Q: What does PBEsol+DMFT give for a V$_\text{Fe}^{0}$ center in Pd$_7$Fe (Fm$\bar{3}$m) (32-atom cell)?
A: The long-time d-shell moment in the paramagnet (maximum over sites) is 3.131 μB and the largest equal-time local magnetic moment of any d shell is 3.217 μB.

Task: estimate the SG4 result for Pt$_5$Rh$_7$ (C2/m).
Answer: ΔE$_f$ -0.02 eV/atom

Q: What does HSE06 give for the (100) surface of AgCaAsO$_4$ (I$\bar{4}$) (8.4 Å film)?
A: The CBM depth below vacuum is 3.39 eV.

Q: What does HSE06+D3(BJ) give for a Sb$_\text{Os}$ center in OsCl$_4$ (Cmmm) (1 in 6) (remark: doubtful: it includes the strain energy of another functional's geometry)?
A: The energy of substitution is -0.85 eV.

Q: What does vdW-DF-C09 give for Sn$_2$Co (I4/mcm)?
A: The theoretical VBM–CBM gap is 0.00 eV.

Task: estimate the HSEsol result for DyCuAl (P-62m).
Answer: magnetization M 1.76 μB per atom
Experiment gives it a saturation moment per atom of 2.89 μB (Fe2P type, printed per rare-earth atom).

Task: estimate the r2SCAN result for a neutral phosphorus interstitial (Pᵢ) in GaBaP₂O₈ (C2/m, no. 12) (36-atom cell).
Answer: max. displacement of host atoms 0.446 Å

Task: estimate the HSE06 result for the (0001) surface of Ni6ZnGa8 (R-3) (9.7 Å film).
Answer: theoretical VBM–CBM gap 0.00 eV

Task: estimate the PBEsol result for Se substituting for P in BaMg2P2 (I4/mmm) (1 in 18) (remark: doubtful).
Answer: energy of substitution -0.74 eV

Q: What does PBEsol give for Y$_6$SiTe$_3$S$_2$ (C2/m) (remark: without LO-TO splitting)?
A: The highest phonon wavenumber at q = 0 (without LO–TO splitting) is 339 1/cm.

Task: estimate the r²SCAN+SOC result for the (110) surface of In$_4$Hf$_3$ (P4/mbm) (14.3 Å film).
Answer: density of states within about 0.2 eV of the Fermi energy 0.717 states/eV per atom

Task: estimate the LDA result for the (110) surface of fergusonite LaNbO4 (C2/c) (14.6 Å film) (remark: doubtful: it includes the strain energy of another functional's geometry).
Answer: surface energy σ 1.18 J m-2

Q: What does PBEsol give for a neutral Sn-on-Pd antisite (11-fold site) in Pd5SnSe (P4/mmm) (28-atom cell)?
A: The density of states within about 0.4 eV of the Fermi energy is 0.520 states/eV per atom.

Q: What does HISS give for a V$_\text{Rh}^{0}$ center (10-fold site) in Sn$_2$Rh$_2$Cu (Pmma) (30-atom cell)?
A: The density of states within about 0.4 eV of the Fermi energy is 0.339 states/eV per atom.

Task: estimate the LDA result for a Sb$_\text{Se}$ center (next to 3 Cd and 1 Hg) in Hg$_3$Cd$_4$S$_5$Se$_2$ (Cm) (1 in 6).
Answer: theoretical E$_{LUMO}$ − E$_{HOMO}$ 0.000 eV

Task: estimate the mBEEF result for AgAu$_4$Nb (P4/mmm).
Answer: density of states within about 0.4 eV of the Fermi energy 0.470 states/eV per atom

Task: estimate the PBEsol+D3(BJ) result for AgGa6Sn (P4/mmm).
Answer: density of states within about 0.4 eV of the Fermi energy 0.402 states/eV per atom

Task: estimate the RS-DDH result for KTaO3 (Pm-3m).
Answer: theoretical width of the largest electronic gap close to E$_F$ 3.694 eV and theoretical E$_{LUMO}$ − E$_{HOMO}$ 3.694 eV
When KTaO3 (Pm-3m) is measured, the band gap is 3.5 eV (perovskite, approximate).

Task: estimate the HSE06 result for Ag substituting for Au in A15 Ta3Au (Pm-3n) (1 in 8).
Answer: energy of substitution 1.32 eV

Task: estimate the r2SCAN result for Bi$_4$Ca$_4$O$_8$I$_3$Br (Cm).
Answer: m$_e$* 0.63 mₑ

Q: What does r2SCAN give for an Al$_\text{Ga}$ center in Sn$_2$GaAu$_2$ (Cmc2$_1$) (1 in 6)?
A: The density of states within about 0.4 eV of the Fermi energy is 0.264 states/eV per atom.

Q: What does r2SCAN give for a Lu$_\text{In}$ center in hexagonal GaInO$_3$ (1 in 6)?
A: The theoretical width of the largest electronic gap close to E$_F$ is 2.353 eV and the theoretical E$_{LUMO}$ − E$_{HOMO}$ is 2.353 eV.
Experimentally, undoped GaInO3 (β-Ga2O3 type, C2/m) has a band gap of 3.3 eV (approximate).

Task: estimate the PBEsol result for P substituting for B in YB6 (Pm-3m) (1 in 48) (remark: doubtful).
Answer: energy of substitution 3.11 eV

Task: estimate the r²SCAN-L result for a V$_\text{Zr}^{0}$ center (site 2 of 4) in Zr$_2$B (R3m) (24-atom cell).
Answer: density of states within about 0.4 eV of the Fermi energy 0.835 states/eV per atom